Compound & Space group & Method & Bulk modulus K [GPa] \\
\hline
Ga6PAs5 & P3m1 & PET-OMAD-S+D3(BJ) (machine-learned potential) & 72 \\